Calculated properties

Within LC-ωPBE, Hf2Zr2S7Se [Cm] is found to have a calculated smallest direct gap of 5.631 eV.